DFT results

Task: estimate the r2SCAN+U result for CeO10Pu4 (I4/mmm, tetragonal).
Answer: average partial charge on cerium by Bader partitioning 2.42 e, average partial charge on plutonium by Bader partitioning 2.52 e and average partial charge on oxygen by Bader partitioning -1.25 e

Q: What does r2SCAN+rVV10 give for SbTm3 (P42/n, tetragonal)?
A: The average partial charge on thulium by Bader partitioning is 0.73 e and the average partial charge on antimony by Bader partitioning is -2.18 e.

Q: What does r2SCAN give for RuTeSe (P21/c)?
A: The average partial charge on ruthenium by Bader partitioning is 0.17 e, the average partial charge on tellurium by Bader partitioning is 0.19 e and the average partial charge on selenium by Bader partitioning is -0.36 e.

Task: estimate the r2SCAN+rVV10 result for ScTe4Zr (P2/m, monoclinic).
Answer: average partial charge on scandium by Bader partitioning 1.63 e, average partial charge on zirconium by Bader partitioning 1.75 e and average partial charge on tellurium by Bader partitioning -0.85 e